{"compound": "bixbyite In2O3", "space_group": "Ia-3", "system": "C on O's site next to Ge on In's site, charge +3, on the In site with 6 O at 2.13 to 2.23 Å", "method": "DFT (r2SCAN)", "remark": "such values missed their lab check, which had only other elements", "In 3d initial-state CLS (binding-energy scale, perfect-crystal reference) of one atom at a distance of 3.1 Å from the defect centre [eV]": 1.07, "initial-state In 3d core-level binding-energy shift relative to the perfect crystal (single atom 3.3 Å from the defect center, lower value of the 2 inequivalent sites at that distance) [eV]": 1.01, "initial-state ΔEB(In 3d) w.r.t. perfect crystal (one atom at r = 3.3 Å from defect center, higher-valued of 2 site types at this r) [eV]": 1.32, "In 3d initial-state CLS (binding-energy scale, perfect-crystal reference) of one atom at a distance of 3.6 Å from the defect centre [eV]": 1.24, "In 3d initial-state CLS (binding-energy scale, perfect-crystal reference) of one atom at a distance of 4.0 Å from the defect centre [eV]": 1.38, "In 3d initial-state CLS (binding-energy scale, perfect-crystal reference) of one atom at a distance of 4.2 Å from the defect centre [eV]": 1.22}